Computed values

a 6-atom Ru cluster on bare rutile TiO2(110), lowest form found, unreacted with the surface
functional: DFT-PBEsol
remark: the same calculation in r2SCAN+rVV10 missed its lab check; the intact adatom is only metastable; depends on the slab's thickness
per-atom dissociation energy of the supported cluster into isolated adatoms: 1.95 eV
energy required to detach a single atom from the cluster onto the bare surface as an isolated adatom: 3.13 eV

aqueous cleavage of the Sn-O bond of Sn(OH)3-OGa(OH)2(H2O) (a cluster model of an oxide of In, Ga, Zn or Sn, such as IGZO or ITO) by oxalic acid, pathway with the entering group first bound to the metal, at 1 M etchant with 3 more explicit waters
functional: r2SCAN-D4/SMD//B3LYP-D4
remark: this method missed its lab check; no saddle was found, so a constrained structure stands in for it; includes the metal's uptake of water; the metal may hold too few waters; forms with a further bridge, which can be much lower, were left out
TS3 free energy vs. free reactants (Sn-O bond rupture, 25 °C): -88.6 kJ mol⁻¹

cubic TiN (No. 225), free-standing [100] NW (diameter 1.6 nm), longitudinal transport at 300 K, one 90-atom Ti45N45 unit per period
functional: DFT-r2SCAN
remark: not checked against measurements
ballistic conductance G with a rigid -0.2 eV shift of the Fermi level: 21.4 G₀
ballistic conductance G with a rigid -0.1 eV shift of the Fermi level: 24.7 G₀
ballistic conductance G with a rigid +0.1 eV shift of the Fermi level: 27.4 G₀
ballistic conductance G with a rigid +0.2 eV shift of the Fermi level: 26.6 G₀

polar Pca2₁ phase of HfO2 with 12.5 cat.% Al and 6.25 cat.% W, 0 GPa, one Hf26Al4W2O64 quasirandom supercell, spatially uniform +P to −P switching, cross-plane oxygen motion through Pbcm
functional: HSE06 on r2SCAN+rVV10 geometries
remark: not checked against measurements
switching barrier Eb: 204.8 meV per formula unit